Crystal  Space group  Method  Formation energy per atom [eV/atom]
layered perovskite Sr2MoO4  I4/mmm  r²SCAN  -2.75
Ba₂GaSnN  P2₁/m  r²SCAN+rVV10  -0.80
Ba3Ho4O9  R3  HSE  -3.31
KCuMnTe₂  I4̄m2  r²SCAN  -0.72